crystal, space group, case, theory, mean outward shift of the defect site's first shell of neighbours [Å], largest shift of a host atom [Å]
Cd6S5Se, No. 157, "neutral vacant S site (site 2 of 2), simulation box of 36 atoms", r2SCAN, -0.414, 0.459
Pb5Se3Te2, Immm, "neutral Pb-on-Se antisite (site 1 of 2), 30-atom cell", r2SCAN, 0.060, 0.198